Simulation summary

Task: estimate the r²SCAN result for La$_{2}$Ru$_{2}$Zn$_{15}$ [#166].
Answer: width of hyperbolic range 0.00 eV and mean interband ε2 from 800 to 2500 nm 60

Q: What does r2SCAN+rVV10 give for CH3Cl3Te [P21/c]?
A: The shear modulus is 4.5 GPa, the Young's modulus is 12.0 GPa, the Poisson ratio is 0.33, the density is 2.81 g/cm³, the hydrostatic bulk modulus is 11.9 GPa and the universal anisotropy index is 0.93.